Calculated properties

Calculations on C on O's site next to Sn on Ga's site in β-Ga2O3 (C2/m) (charge +1, at a 3-fold site of O and a 6-fold site of Ga, Cs symmetry) with PBEsol at r2SCAN's lattice yield a bond length C-O (at the defect) of 1.539 Å. With optB88-vdW on rev-vdW-DF2 geometries, we obtain for an ordered monolayer of the thiol C8H18S (R-SH → RS* + ½ H2, R = octyl) on clean Ir(111) single-crystal surface (4.49 molecules per nm², 2 per cell) (remark: not checked against measurements; noisy by about 0.05 eV) a work function of the uncoated surface of 5.77 eV. Calculations on the reaction O-H* + MoO2Cl2 → O-MoO2Cl* + HCl at a full inhibitor layer of trimethoxy(propyl)silane (bound by Si(nPr)(OMe)3 + H* → SiC5H13O2* + CH4O; 1.6 per nm²), less one molecule per cell, on amorphous Ta2O5 with 4.7 OH/nm² (1.27 nm² cell) with ωB97M-V//r2SCAN+rVV10 (remark: not checked against measurements; an unconfirmed saddle; one patch of a glass that a learned potential made; the slab has a lower form) yield a transition-state energy (relative to the separated reactants) of -0.54 eV, an activation barrier (from the adsorbed state) of 0.66 eV and a shift of the transition-state energy by the inhibitor (inhibited less uninhibited surface, each at its best site) of 0.57 eV. Calculations on the etch step (*O)3Si(CH3) + HF(g) + NH3(g) → (*O)2SiF(CH3) + *OH + NH3(g) (HF breaking the Si-O back bond, with NH3 as the proton's relay) on amorphous SiO2 with 4.1 Si-CH3 per nm² (at the Si that starts bonded to O at 1.62, O at 1.64, O at 1.67 and C at 1.85 Å, whose 1.62 Å bond breaks, 1.45 nm² cell) with rev-vdW-DF2//r2SCAN+rVV10 (remark: r2SCAN+rVV10 missed its lab check on barriers; a better way to the gas may need less; may include the release of crowding strain; one patch of a glass that a learned potential made; one site of one small amorphous model) yield an overall barrier (largest rise from any state to a later one, desorption included) of 0.94 eV. With transition-state theory on optB88-vdW//r2SCAN+rVV10, we obtain for the reaction N-H* + HfCl4 → N-HfCl3* + HCl at a full inhibitor layer of 1,2,4-triazole (bound by triazole + NH2* → C2H2N3* + NH3; 3.4 per nm²), less one molecule per cell, on amorphous Si3N4 with 4.3 NH2 and 4.3 NH per nm² (1.16 nm² cell, gas at 10 Pa) (remark: not checked against measurements; an unconfirmed saddle; its edge-sharing tetrahedra may be unusually reactive; one patch of a glass that a learned potential made; the slab has a lower form; with estimated vibrations) a log10 of the rate constant of the reaction from the adsorbed state in s⁻¹ (250 °C) of -8.9. With DFT-HSE06, we obtain for a Ga atom (bonded to 4 O at 1.84 to 1.88 Å; 6.5 Å into the amorphous In3GaZn2O8 from the interface) in a stack of amorphous HfO2 on amorphous In3GaZn2O8 (remark: one small model of the interface) an intrinsic-atomic-orbital (IAO) charge of Ga (ground state) of 1.07 e. With rev-vdW-DF2 on r2SCAN+rVV10 geometries, we obtain for one NH3 molecule in hydrogenated amorphous silicon carbonitride (SiCN:H) with 21% H (modelled as Si46N32C26H28) (at one cell's bottleneck, in a ring of 11 Si, 5 C and 6 N atoms, centred 1.79 Å from the nearest atom of the undisturbed glass, closest contact H to N 1.85 Å) (remark: not checked against measurements; the glass is a bond-switching model; for the intact gas, which may also react with the glass; counted from a lower form of the glass) a barrier to diffusion (highest point of the easiest path through the glass, relative to the lowest site) of 2.10 eV. With r2SCAN-D4//ωB97X-D3(BJ), we obtain for the gas-phase electron-impact dissociative ionization e + Mo(CO)(PF3) → Mo(PF3)⁺ + CO + 2e (remark: not checked against measurements; a ground state's spin is unsure) a thermochemical threshold energy at 0 K of 8.42 eV. With transition-state theory with Eckart tunneling on ωB97M-V//ωB97X-D3(BJ), we obtain for the gas-phase reaction MoOF4 + Si(OH)(OSiH3)3 → MoO(OSi(OSiH3)3)F3 + HF (second reactant: a molecular model of a lone silanol; surface modeled: silica) (remark: not checked against measurements) a log10 of the rate constant in cm³ molecule⁻¹ s⁻¹ (100 °C, high-pressure limit) of -17.9, a log10 of the rate constant in cm³ molecule⁻¹ s⁻¹ (200 °C, high-pressure limit) of -17.7, a log10 of the rate constant in cm³ molecule⁻¹ s⁻¹ (300 °C, high-pressure limit) of -17.4 and a log10 of the rate constant in cm³ molecule⁻¹ s⁻¹ (400 °C, high-pressure limit) of -17.3. Calculations on an In atom (neighbours O at 2.06, 2.07, 2.09, 2.19 and 2.23 Å; nearest metal Zn at 3.00 Å) in a-InGaZnO4 obtained at a quenching rate of 3 K ps⁻¹ (defect-free, quenched sample 2) with r2SCAN ΔSCF (remark: not checked against measurements; a learned potential made the glass) yield a core-level In 3d binding-energy shift (relative to its element's mean in the defect-free film) of -0.07 eV. With ωB97M-V/SMD//B3LYP-D4, we obtain for the aqueous reaction in which the HO2⁻ anion oxidizes the germanium–silicon bond of the SiGe model cluster Ge(GeH3)(SiH3)(OH)-SiH3 (3 further explicit waters, etchant at 1 mol/L, multistep oxidation) (remark: this method missed its lab check) an electronic energy of the reactant complex relative to the separated reactants of -45.6 kJ/mol, an electronic energy of the first transition state relative to the separated reactants (Si-O forms) of -34.4 kJ/mol, an electronic energy of the first intermediate relative to the separated reactants (with the bond whole) of -60.9 kJ/mol, an electronic energy of the second transition state relative to the separated reactants (Ge-Si breaks) of -39.3 kJ/mol, an electronic energy of the second intermediate relative to the separated reactants (with the bond broken and nothing in its place) of -75.7 kJ/mol and an electronic energy of the third transition state relative to the separated reactants (Ge-O forms and O-O breaks) of -22.0 kJ/mol. With HSE06 (partly with r2SCAN force constants) + T-matrix and Boltzmann transport, we obtain for In-site Ge in wurtzite InN (P63mc, hexagonal) (charge +1, no free-carrier scattering, 1e20 defects/cm³, 300 K, relaxation-time approximation) (remark: the same calculation in r2SCAN missed its lab check on dopants that give free carriers; the defect's scattering is probably a little low) a phonon frequency (below which 50% of the heat is carried) of 1.7 THz and a phonon mean free path (below which 50% of the heat is carried) of 480 nm. Calculations on P42/nmc tetragonal HfO2:(Sc,F), Sc on 12.5% of cation sites, F on 6.25% of anion sites (stress-free, one quasi-random Hf28Sc4O60F4 cell) with r2SCAN+rVV10 (remark: not checked against measurements; the tetragonal cell is distorted, and is tetragonal only on average) yield a shortest edge of the pseudocubic cell of 5.048 Å, a middle edge of the pseudocubic cell of 5.077 Å and a longest edge of the pseudocubic cell of 5.176 Å. Calculations on a Zn atom (bonded to 4 O; 3.92 Å from the defect) at an O vacancy (charge 0; the missing O was bonded to 1 In and 3 Zn; nearest metals Zn at 1.6 Å, Zn at 1.8 Å, In at 1.9 Å, Zn at 3.1 Å and Zn at 3.2 Å) in amorphous In-Zn oxide (In:Zn = 1:3) with HSE06 on r2SCAN geometries (remark: such values missed their lab check; a learned potential made the glass; it may ionize in a larger cell) yield a quadrupole coupling C_Q of ⁶⁷Zn of 27.8 MHz. With RPBE//r2SCAN+rVV10, we obtain for the reaction Co* + 2 CO(g) → Co(CO)2(g) at the added Co atom (originally bonded to 3 Co) on Co(0001) carrying one adatom (1.31 nm² cell) (remark: not checked against measurements) an overall reaction energy per atom removed of -0.22 eV. Calculations on an O atom (bonded to 1 In and 3 Zn; to 1 In and 2 Zn without the defect; 2.73 Å from the defect) at interstitial H (charge -1; as H on metal; nearest metals In at 1.8 Å, Ga at 2.7 Å, Ga at 2.7 Å, Zn at 2.8 Å and Zn at 2.9 Å) in amorphous In-Ga-Zn oxide (In:Ga:Zn = 1:3:2) with DFT-r2SCAN (remark: not checked against measurements; a learned potential made the glass; usually not the lowest form at this charge; without the cell's charged background, about 0.2 eV higher per unit of positive charge; with the core hole its sign may differ) yield an initial-state O 1s binding-energy shift (relative to its element's mean in the defect-free film) of -0.13 eV and an initial-state O 1s binding-energy shift (relative to the same atom without the defect) of -0.22 eV. With ωB97M-V/SMD//B3LYP-D4 with 12 explicit outer waters and a learned potential's vibrations, we obtain for the aqueous conversion of [WO2F2(H2O)2] (octahedral, singlet) to [WOF2(OH)2(H2O)] (octahedral, singlet) (balanced by liquid water) (remark: not checked against measurements; unsure by about 10 kJ/mol) a standard Gibbs energy change at 25 °C of 17.0 kJ/mol. With scalar-relativistic ωB97M-V, we obtain for a neutral Sn atom interacting with a neutral Sb atom in vacuum (lowest electronic state found, relative to the separate atoms) (remark: not checked against measurements) an interaction energy (0.8 Å apart) of 729.8 eV, an interaction energy (0.9 Å apart) of 466.9 eV, an interaction energy (1 Å apart) of 296.2 eV, an interaction energy (1.1 Å apart) of 188.2 eV, an interaction energy (1.2 Å apart) of 120.7 eV and an interaction energy (1.3 Å apart) of 78.34 eV. With scalar-relativistic r2SCAN, we obtain for a neutral La atom interacting with a neutral Hg atom in vacuum (lowest electronic state found, positive if the Hg end is positive) a dipole moment (0.9 Å apart) of 0.96 D, a dipole moment (1 Å apart) of -1.38 D, a dipole moment (1.1 Å apart) of -3.07 D, a dipole moment (1.2 Å apart) of -4.66 D, a dipole moment (1.3 Å apart) of -5.85 D and a dipole moment (1.4 Å apart) of -6.68 D. With rev-vdW-DF2, we obtain for solid Ru(C4H6)(CO)3 (C4H6 has SMILES C=CC=C) (molecular crystal, space group Pnma, 4 formula units per primitive cell, hypothetical packing copied from the Fe analogue) (remark: this method missed its lab check on differences between like compounds; melting and decomposition are ignored; this method overstates metal-organics' vapor pressures, on average over tenfold; this functional's sublimation energies depend on the pseudopotentials) a log10 of the vapor pressure in Pa (-50 °C) of -1.0, a log10 of the vapor pressure in Pa (0 °C) of 1.9, a log10 of the vapor pressure in Pa (25 °C) of 3.0, a log10 of the vapor pressure in Pa (50 °C) of 3.9 and a sublimation temperature at a vapor pressure of 1 Torr of 277 K. With RPBE//rev-vdW-DF2, we obtain for the reaction Al(CH3)I2* → Al(CH3)I* + I* on Al-terminated Al3Ti(110) (remark: this method puts whole depositions too far uphill) a reaction energy (each species adsorbed separately) of -0.06 eV. With LAK on r2SCAN geometries, we obtain for an In atom (bonded to 6 O at 2.14 to 2.30 Å) in amorphous In-Ga-Zn oxide (In:Ga:Zn = 3:1:1) (defect-free, quenched sample 2) (remark: such values missed their lab check, which had only other elements; a learned potential made the glass) a quadrupole coupling C_Q of ¹¹⁵In of 161 MHz. Calculations on AlClF/RhAl(110) with mixed Al/Rh termination with rev-vdW-DF2 yield a net Bader charge on the adsorbate of 0.27 e, a work function change on adsorption (one adsorbate per 1.01 nm²) of 0.51 eV and a highest harmonic wavenumber of the adsorbate of 562 cm-1. Calculations on the protonolysis reaction NiCl2(g) + HCOOH(g) → Ni(HCOO)Cl(g) + HCl(g) with CCSD(T)//ωB97X-D3(BJ) (remark: the same calculation in ωB97M-V missed its lab check on activation energies) yield an activation enthalpy at 298 K (from separated reactants, triplet path) of -28.7 kJ/mol.